Formula & Symmetry & Case & Theory & Remark & Result \\
\hline
2H-molybdenum disulfide & - & complex formed by a W-for-Mo substitution and a N-for-S substitution, 2H phase, at the experimental lattice parameters, q = -1 & DFT-r2SCAN & such values missed their lab check, which had only other elements & average change in sulfur 2p binding energy from its perfect-crystal value for 2 atoms 4.0 Å from the defect center (initial-state approximation) -0.48 eV; ΔE_B(Mo 3d) w.r.t. perfect bulk (initial-state approx., 1 atom, 4.1 Å from defect center) -0.40 eV \\
tungstenite (tungsten disulfide) & P6₃/mmc & complex formed by a Mo-for-W substitution and a Cl-for-S substitution, 2H phase, at the experimental lattice parameters, q = +1 & DFT-r2SCAN & such values missed their lab check, which had only other elements & average initial-state S 2p core-level shift (CLS, binding-energy scale) from pristine bulk for 2 atoms in the shell 2.5 Å from the defect center, lower in value of the shell's 2 environments 0.46 eV; S 2p BE(defective) − BE(pristine), initial state only, single atom, higher-valued of 2 kinds of site at 2.5 Å from the defect centre 0.51 eV; average change in tungsten 4f binding energy from its perfect-crystal value for 2 atoms 2.6 Å from the defect center (initial-state approximation) 0.72 eV; average change in tungsten 4f binding energy from its perfect-crystal value for 2 atoms 3.4 Å from the defect center (initial-state approximation) 0.45 eV; average change in sulfur 2p binding energy from its perfect-crystal value for 3 atoms 3.4 Å from the defect center (initial-state approximation) 0.47 eV; average change in tungsten 4f binding energy from its perfect-crystal value for 2 atoms 4.0 Å from the defect center (initial-state approximation) 0.41 eV \\